Simulation summary

densified non-crystalline SiO₂, one Kr atom, at one cell's bottleneck, in a ring of 9 Si and 9 O atoms, centred 2.16 Å from the nearest atom of the undisturbed glass, closest contact Kr to O 2.62 Å by r²SCAN+rVV10 (remark: not checked against measurements; the glass is a bond-switching model) -> permeation barrier (highest point on the lowest-barrier path through the glass, relative to the free gas) 3.07 eV, energy barrier for diffusion along the easiest path through the glass (highest point minus lowest-energy site) 2.82 eV, ZPE correction to the activation energy of permeation 0.02 eV
amorphous InGaZnO₄ with a low mass density of 5.24 g cm⁻³, O atom (bonded to 2 In and 2 Zn at 1.99 to 2.25 Å), defect-free, quenched sample 5 by r2SCAN meta-GGA (remark: such values missed their lab check; a learned potential made the glass) -> ¹⁷O quadrupole coupling C_Q (eQV_zz/h) -1.93 MHz, electric-field-gradient (EFG) asymmetry η 0.76